DFT results

Al4IrEuSi2 (space group #123) | DFT-r2SCAN | shear modulus G: 56 GPa | modulus of elasticity: 141 GPa